1. underdense amorphous InGaZnO$_4$ of density 4.75 g/cm³, O atom (bonded to 3 In; to 4 In without the defect; 3.54 Å from the defect) at interstitial H (charge -1; as a hydroxyl; nearest metals Zn at 2.5 Å, In at 2.7 Å, In at 2.7 Å, Ga at 2.9 Å and Ga at 3.6 Å): DFT (r2SCAN) (remark: such values missed their lab check; a learned potential made the glass; it may ionize in a larger cell; metals trap two of the electrons, and in HSE06 such forms are almost never as stable as charge +1) C_Q (e²qQ/h) of ¹⁷O 3.86 MHz, EFG asymmetry parameter η 0.29